Computed values

| crystal | space group | case | functional | remark | result |
|---|---|---|---|---|---|
| cesium lead bromide (CsPbBr3) | No. 63 | (100) surface plane, 8.9 Å thick film | HISS+SOC | - | theoretical Eg^dir 3.099 eV |
| H2P2ZrO6 | No. 147 | sheet, layer number N = 1 | HSE06+D3 | - | theoretical Eg^dir 6.312 eV; harmonic mean of the directional hole effective masses 1.669 m_0 |
| Al2Si2P3Br3 | No. 157 | sheet, layer number N = 1 | HSE06+D3 | - | theoretical Eg^dir 3.391 eV |
| Cu2CdSiSSe3 (010) | No. 8 | 8.0 Å thick film | r²SCAN | - | theoretical Eg^dir 1.563 eV |
| Ga2AlN2P (100) | No. 44 | 6.8 Å thick film | HSE06 | - | theoretical Eg^dir 2.983 eV |
| hafnium tin platinum sulfide (HfSnPtS6) | No. 149 | sheet, 4 layers thick | HISS | doubtful: the cell may not be fully relaxed | theoretical Eg^dir 2.816 eV |
| Bi5SbSe3Te6 | Cm | sheet, 2 layers | HSE12 | - | theoretical Eg^dir 1.011 eV |
| strontium indium aluminum germanide (SrInAlGe2) | No. 156 | (11-20) surface plane, 4.4 Å thick film | HSE06 | - | theoretical Eg^dir 0.879 eV |
| Rb-Bi compound Rb3Bi | - | (110) film, thickness t ≈ 10 Å | HSE06 | doubtful | theoretical Eg^dir 0.283 eV |
| tolovkite (IrSbS) | No. 198 | (001) surface plane, 9.0 Å thick film | HISS | - | theoretical Eg^dir 1.182 eV |
| zinc tungsten oxide (ZnWO4) | No. 14 | - | HISS | - | theoretical Eg^dir 2.743 eV |
| SrHN | Cmcm | (001) surface, 13.6 Å film | r²SCAN | - | theoretical Eg^dir 1.790 eV |
| titanium nickel germanide (TiNiGe) | - | (110) film, approximately 8 Å thick, indexed in the ordered unit cell, with Si on the outermost Ge sites | HSE12s | - | theoretical Eg^dir 0.467 eV |
| WMoS3Se | No. 8 | sheet, layer number N = 1 | GW (G0W0@r2SCAN) | - | theoretical Eg^dir 2.570 eV |
| RbHgF2Br | P21/m | (110) surface, 3.9 Å film | HSE06 | - | theoretical Eg^dir 4.487 eV |
| CuAlSTe (010) | No. 9 | 4.0 Å thick film | HSE03 | - | theoretical Eg^dir 3.046 eV |